DFT results

rutile SnO2 [P42/mnm], Lu substituting for Sn, 1 in 8 by DFT-HSE06 (remark: doubtful: the moment doesn't fit the electron count, so bands are partly filled on this k-mesh) => theoretical maximum gap around the Fermi energy 2.587 eV, theoretical energy gap between occupied and unoccupied states 0.000 eV, M_tot per cell 0.750 μ_B, maximum atom-resolved spin moment 0.200 μ_B; vs measured: undoped SnO2 (rutile, P42/mnm): band gap 3.7 eV (0 K)
V₃W(1 1 0) [No. 225], slab thickness = 8.5 Å by HISS => work function Φ 4.98 eV
TiS₂I₂, substitutional Hf on the Ti site in a sheet, 1 out of 8 by DFT-HSE06 => a 7.180 Å, b 11.94 Å, height difference Δz between the highest and lowest atoms 3.899 Å, average distance from the dopant site to its 4 nearest neighbors 2.577 Å, relative change in area per atom 0.880 %
K2PtH4 [P42/mnm], (100) surface, 8.3 Å film by DFT-r2SCAN => electron affinity χ 1.57 eV
Sr₂Ti₂Sb₂OF₂ [No. 139], substitutional S on the Sb site, 1 out of 8 by SevenNet-l3i5 (machine-learned potential) => energy of substitution -1.24 eV
ordered PbCd₃Se₂.₅Te₁.₅ [No. 1], neutral Cd antisite on the Te site (site 3 of 3), 32-atom simulation cell by DFT-r2SCAN => theoretical maximum gap around the Fermi energy 0.398 eV, theoretical energy gap between occupied and unoccupied states 0.398 eV
K2HgSnSe4 [I-42m] by DFT (LDA) (remark: doubtful: it includes the strain energy of another functional's geometry) => heat of formation -0.71 eV per atom
Y4AgSeS2 [P2/m], neutral Se-on-S antisite (site 1 of 2), 32-atom cell by DFT (LDA) => near-Fermi-level density of states (DOS, window half-width ≈ 0.4 eV) 0.538 states/eV per atom
Mo₃Cr₄ [No. 139] by DFT-PBEsol => cell volume per atom 13.0 Å3/atom
AuCu₃Sn₂Bi₂ [No. 156], neutral missing Bi atom (next to 3 Au and 3 Cu), 32 atoms per supercell, pure elements as reference by DFT-PBEsol => formation enthalpy 1.25 eV
Mg₈YAg₄ [No. 12], substitutional Li on the Mg site (12-fold site), 1 out of 16 by SOGGA => near-Fermi-level density of states (DOS, window half-width ≈ 0.4 eV) 0.506 states/eV per atom
Ti₆GaSn₂ [No. 157], neutral Sn antisite on the Ti site (11-fold site), 27 atoms per supercell, pure elements as reference by DFT-HSE06 (remark: doubtful: it includes the strain energy of another functional's geometry) => formation enthalpy 1.67 eV
ordered Cd₀.₂₅Zn₀.₇₅S₀.₇₅Te₀.₂₅(0 1 0) [No. 8], slab thickness = 4.0 Å by DFT-HSE06 => average nearest-neighbor distance ⟨dNN⟩ 2.327 Å, height difference between the highest and lowest nuclei in the film 3.484 Å, min. internuclear distance 2.261 Å
EuHBr(1 0 0) [No. 129], slab thickness = 6.1 Å by DFT-HSE06 => electron affinity χ 1.56 eV
Ba₃Pd₃Cu [No. 12] by SOGGA (remark: doubtful: it includes the strain energy of another functional's geometry) => heat of formation -0.32 eV per atom
InAl₂BAs₄(112̄0) [No. 160], slab thickness = 3.9 Å by HSE12 => electron affinity χ 3.40 eV
Hf₂NbCN₂ [No. 107], substitutional Ta on the Hf site (next to 4 C and 2 N), 1 out of 10 by TM => near-Fermi-level density of states (DOS, window half-width ≈ 0.4 eV) 0.305 states/eV per atom
CrFe₃Sb₄(101̄0) [No. 164], slab thickness = 6.8 Å by DFT-PBEsol => work function Φ 4.63 eV
ordered In₀.₂Ga₀.₄Al₀.₄Sb [No. 8] by PET-OMAD-S (machine-learned potential) (remark: without LO-TO splitting) => highest optical phonon frequency at Γ 310 cm⁻¹
Ca₄IrO₆ [No. 167], substitutional Ge on the O site, 1 out of 24 by r2SCAN+rVV10 (remark: doubtful: it includes the strain energy of another functional's geometry) => energy of substitution 5.72 eV
GeSeTe [No. 25], 2D slab, 3L by r2SCAN+D3(BJ) => near-Fermi-level density of states (DOS, window half-width ≈ 0.2 eV) 0.262 states/eV per atom
TaWB [No. 127] by DFT-r2SCAN => near-Fermi-level density of states (DOS, window half-width ≈ 0.4 eV) 0.385 states/eV per atom
CrB-type YSi by DFT-r2SCAN => near-Fermi-level density of states (DOS, window half-width ≈ 0.4 eV) 0.492 states/eV per atom
RbGeO6I [P312], (11-20) surface, 5.1 Å film by MGGAC => ionization energy 6.32 eV